First-principles data

MnGa2Cl8 (space group C2/m); r2SCAN+U+rVV10; conduction-band density-of-states effective mass: 0.66 m0; 300 K effective density of conduction-band states NC: 1.3e+19 cm⁻³; separation between the lowest conduction band and the next one of the same spin: 0.35 eV; effective hole mass: 17 m0; valence-band density-of-states effective mass: 11 m0; Nv at 300 K: 8.7e+20 cm⁻³
CsBaZnF6 (space group Imma); r2SCAN; conduction-band density-of-states effective mass: 11 m0; 300 K effective density of conduction-band states NC: 9.2e+20 cm⁻³; effective hole mass: 6.0 m0; valence-band density-of-states effective mass: 15 m0; Nv at 300 K: 1.5e+21 cm⁻³; separation of the two highest valence bands in the VBM spin channel: 0.01 eV
CsCdUBr6 (space group P312); r2SCAN+U; conduction-band density-of-states effective mass: 0.49 m0; 300 K effective density of conduction-band states NC: 8.7e+18 cm⁻³; separation between the lowest conduction band and the next one of the same spin: 0.96 eV; absolute energy difference between the majority- and minority-spin conduction band edges: 0.08 eV; valence-band density-of-states effective mass: 29 m0; Nv at 300 K: 3.8e+21 cm⁻³
V4O7F5 (space group P1); r2SCAN+U; conduction-band density-of-states effective mass: 8.6 m0; 300 K effective density of conduction-band states NC: 6.3e+20 cm⁻³; separation between the lowest conduction band and the next one of the same spin: 0.02 eV; effective hole mass: 16 m0; valence-band density-of-states effective mass: 16 m0; Nv at 300 K: 1.6e+21 cm⁻³
Sr2MnHfSe5 (space group Cmc21); r2SCAN+rVV10; conduction-band density-of-states effective mass: 0.90 m0; 300 K effective density of conduction-band states NC: 2.1e+19 cm⁻³; separation between the lowest conduction band and the next one of the same spin: 0.18 eV; effective hole mass: 1.9 m0; valence-band density-of-states effective mass: 2.1 m0; Nv at 300 K: 7.7e+19 cm⁻³
Rb2K2SI2 (space group I4/mmm); r2SCAN+rVV10; conduction-band density-of-states effective mass: 0.39 m0; 300 K effective density of conduction-band states NC: 6.2e+18 cm⁻³; energy separation between the two lowest conduction bands: 1.29 eV; effective hole mass: 1.6 m0; valence-band density-of-states effective mass: 4.8 m0; Nv at 300 K: 2.7e+20 cm⁻³
CuPtIrS4 (space group Imma); r2SCAN; conduction-band density-of-states effective mass: 0.31 m0; 300 K effective density of conduction-band states NC: 4.4e+18 cm⁻³; energy separation between the two lowest conduction bands: 0.08 eV; effective hole mass: 1.2 m0; valence-band density-of-states effective mass: 1.2 m0; Nv at 300 K: 3.4e+19 cm⁻³
TlAg2AuF8 (space group P-1); r2SCAN; conduction-band density-of-states effective mass: 0.62 m0; 300 K effective density of conduction-band states NC: 1.2e+19 cm⁻³; energy separation between the two lowest conduction bands: 0.36 eV; effective hole mass: 11 m0; valence-band density-of-states effective mass: 15 m0; Nv at 300 K: 1.4e+21 cm⁻³
A-site-ordered perovskite LaCu3Cr4O12; r2SCAN+U; conduction-band density-of-states effective mass: 6.5 m0; 300 K effective density of conduction-band states NC: 4.2e+20 cm⁻³; separation between the lowest conduction band and the next one of the same spin: 0.00 eV; effective hole mass: 3.2 m0; valence-band density-of-states effective mass: 5.9 m0; Nv at 300 K: 3.6e+20 cm⁻³
Ra2MgPoO6 (space group Fm-3m); r2SCAN; conduction-band density-of-states effective mass: 0.25 m0; 300 K effective density of conduction-band states NC: 3.1e+18 cm⁻³; effective hole mass: 2.3 m0; valence-band density-of-states effective mass: 9.7 m0; Nv at 300 K: 7.5e+20 cm⁻³; energy separation between the two highest valence bands: 0.00 eV
CuCdSnO4 (space group Imma); r2SCAN; conduction-band density-of-states effective mass: 0.28 m0; 300 K effective density of conduction-band states NC: 3.6e+18 cm⁻³; separation between the lowest conduction band and the next one of the same spin: 0.48 eV; effective hole mass: 4.9 m0; valence-band density-of-states effective mass: 6.7 m0; Nv at 300 K: 4.4e+20 cm⁻³
Sr2Pb2ErCu3O8 (space group P4/mmm); r2SCAN; conduction-band density-of-states effective mass: 1.6 m0; 300 K effective density of conduction-band states NC: 4.9e+19 cm⁻³; separation between the lowest conduction band and the next one of the same spin: 0.00 eV; effective hole mass: 0.58 m0; valence-band density-of-states effective mass: 2.7 m0; Nv at 300 K: 1.1e+20 cm⁻³
Ag3P2O7 (space group Imma); r2SCAN; conduction-band density-of-states effective mass: 2.3 m0; 300 K effective density of conduction-band states NC: 9e+19 cm⁻³; separation between the lowest conduction band and the next one of the same spin: 1.89 eV; effective hole mass: 1.2 m0; valence-band density-of-states effective mass: 1.3 m0; Nv at 300 K: 3.7e+19 cm⁻³
Al4Sb3As (space group P-43m); r2SCAN+rVV10; conduction-band density-of-states effective mass: 0.19 m0; 300 K effective density of conduction-band states NC: 2.1e+18 cm⁻³; energy separation between the two lowest conduction bands: 0.87 eV; effective hole mass: 0.41 m0; valence-band density-of-states effective mass: 1.5 m0; Nv at 300 K: 4.4e+19 cm⁻³
Na5TcO4F2 (space group Amm2); r2SCAN; conduction-band density-of-states effective mass: 4.9 m0; 300 K effective density of conduction-band states NC: 2.7e+20 cm⁻³; separation between the lowest conduction band and the next one of the same spin: 0.02 eV; effective hole mass: 12 m0; valence-band density-of-states effective mass: 13 m0; Nv at 300 K: 1.1e+21 cm⁻³
NaHfO(PO4) (space group C2/c); r2SCAN; conduction-band density-of-states effective mass: 1.2 m0; 300 K effective density of conduction-band states NC: 3.3e+19 cm⁻³; energy separation between the two lowest conduction bands: 0.25 eV; effective hole mass: 0.93 m0; valence-band density-of-states effective mass: 9.0 m0; Nv at 300 K: 6.8e+20 cm⁻³
Ba2SrSb2 (space group P21/c); r2SCAN+rVV10; conduction-band density-of-states effective mass: 1.3 m0; 300 K effective density of conduction-band states NC: 3.8e+19 cm⁻³; energy separation between the two lowest conduction bands: 0.00 eV; effective hole mass: 1.9 m0; valence-band density-of-states effective mass: 2.2 m0; Nv at 300 K: 8.4e+19 cm⁻³
C16H13BrOS (space group Cc); r2SCAN+rVV10; conduction-band density-of-states effective mass: 4.1 m0; 300 K effective density of conduction-band states NC: 2.1e+20 cm⁻³; energy separation between the two lowest conduction bands: 0.32 eV; effective hole mass: 6.0 m0; valence-band density-of-states effective mass: 5.2 m0; Nv at 300 K: 3e+20 cm⁻³
ZrP2S6 (space group P42/m); r2SCAN; conduction-band density-of-states effective mass: 0.87 m0; 300 K effective density of conduction-band states NC: 2e+19 cm⁻³; energy separation between the two lowest conduction bands: 0.48 eV; effective hole mass: 0.97 m0; valence-band density-of-states effective mass: 3.3 m0; Nv at 300 K: 1.5e+20 cm⁻³
MnV4O12 (space group C2); r2SCAN+U; conduction-band density-of-states effective mass: 4.0 m0; 300 K effective density of conduction-band states NC: 2e+20 cm⁻³; separation between the lowest conduction band and the next one of the same spin: 0.19 eV; effective hole mass: 28 m0; valence-band density-of-states effective mass: 15 m0; Nv at 300 K: 1.5e+21 cm⁻³
AgScP2S6 (space group P-31c); r2SCAN+rVV10; conduction-band density-of-states effective mass: 8.4 m0; 300 K effective density of conduction-band states NC: 6.1e+20 cm⁻³; energy separation between the two lowest conduction bands: 0.00 eV; effective hole mass: 3.4 m0; valence-band density-of-states effective mass: 8.8 m0; Nv at 300 K: 6.6e+20 cm⁻³
SrCaMnF6 (space group P312); r2SCAN+U; conduction-band density-of-states effective mass: 0.35 m0; 300 K effective density of conduction-band states NC: 5.2e+18 cm⁻³; separation between the lowest conduction band and the next one of the same spin: 2.51 eV; absolute energy difference between the majority- and minority-spin conduction band edges: 0.37 eV; effective hole mass: 15 m0; valence-band density-of-states effective mass: 12 m0
Sr2FeInO5 (space group Cmc21); r2SCAN+U; conduction-band density-of-states effective mass: 4.6 m0; 300 K effective density of conduction-band states NC: 2.4e+20 cm⁻³; separation between the lowest conduction band and the next one of the same spin: 0.00 eV; effective hole mass: 5.3 m0; valence-band density-of-states effective mass: 8.4 m0; Nv at 300 K: 6.1e+20 cm⁻³
Pb3Zr2TiO9 (space group Cm); r2SCAN; conduction-band density-of-states effective mass: 2.0 m0; 300 K effective density of conduction-band states NC: 7e+19 cm⁻³; energy separation between the two lowest conduction bands: 0.20 eV; effective hole mass: 0.75 m0; valence-band density-of-states effective mass: 0.88 m0; Nv at 300 K: 2.1e+19 cm⁻³